Computed values

formula & symmetry & functional & mean atomic volume [Å^3/atom] \\
\hline
CrLu₂O₆ & P4₂/nnm, #134 & r2SCAN meta-GGA & 12.8 \\